ωB97M-V//ωB97X-D3(BJ) gives the gas-phase dissociative ionization e⁻ + AlCl3(NCMe) → AlCl3 + MeCN⁺ + 2 e⁻ (NCMe: acetonitrile) (remark: not checked against measurements) a thermochemical threshold E_th(0 K) of 13.08 eV. PBE0-D3(BJ)//ωB97X-D3(BJ) predicts that the gas-phase dissociative ionization e⁻ + ZnMe(nPr) → ZnMe + nPr⁺ (rearranged) + 2 e⁻ (remark: not checked against measurements) has a thermochemical threshold E_th(0 K) of 9.98 eV. PBE0-D3(BJ)//ωB97X-D3(BJ) gives the gas-phase electron–IrHF₃ collision process yielding the IrF₃⁺ fragment ion, a neutral H atom and 2 free electrons (remark: not checked against measurements; includes a large, rough spin-orbit shift; a ground state's spin is unsure) a thermochemical threshold E_th(0 K) of 13.18 eV. CCSD(T)//ωB97X-D3(BJ) predicts that dissociative electron capture by gaseous SeH(SH) to give Se(SH)⁻ and atomic hydrogen (remark: not checked against measurements) has a thermochemical threshold E_th(0 K) of 0.88 eV. B2GP-PLYP-D3(BJ)//ωB97X-D3(BJ) gives the gas-phase dissociative electron attachment e⁻ + SiI(OMe)2 → Si(OMe)2 + I⁻ (remark: not checked against measurements) a thermochemical threshold E_th(0 K) of -1.56 eV. ωB97M-V//ωB97X-D3(BJ) gives the gas-phase dissociative ionization e⁻ + TiCp2Me → TiCpMe + Cp⁺ + 2 e⁻ (remark: not checked against measurements) a thermochemical threshold E_th(0 K) of 12.22 eV. r²SCAN-D4//ωB97X-D3(BJ) gives the reaction W(CO)₃(NH₃)(g) + e⁻ → W(CO)₂(NH₃)⁺(g) + CO(g) + 2e⁻ (remark: not checked against measurements) a thermochemical threshold E_th(0 K) of 9.76 eV. ωB97M-V//ωB97X-D3(BJ) predicts that Br⁻ production by DEA to gas-phase SFBr with SF as the neutral fragment (remark: not checked against measurements) has a thermochemical threshold E_th(0 K) of -0.97 eV. r²SCAN-D4//ωB97X-D3(BJ) predicts that dissociative ionization of gaseous YHCl₂ into YHCl + Cl⁺ + 2 e⁻ by electron impact (remark: not checked against measurements) has a thermochemical threshold E_th(0 K) of 18.38 eV. B2GP-PLYP-D3(BJ)//ωB97X-D3(BJ) gives the gas-phase dissociative electron attachment e⁻ + CF3C≡CF → C3F3⁻ + F (parent molecule: tetrafluoropropyne) (remark: not checked against measurements) a thermochemical threshold E_th(0 K) of 2.87 eV. PBE0-D3(BJ)//ωB97X-D3(BJ) predicts that the gas-phase electron-impact dissociative ionization e + CH₃CF=CH₂ → F⁺ + CH₃CCH₂ + 2e (parent molecule: 2-fluoropropene) has a thermochemical threshold E_th(0 K) of 22.65 eV. ωB97M-V//ωB97X-D3(BJ) predicts that the gas-phase dissociative electron attachment e⁻ + ZrEtCl3 → ZrCl3⁻ + C2H5 (remark: not checked against measurements; a ground state's spin is unsure) has a thermochemical threshold E_th(0 K) of 1.38 eV.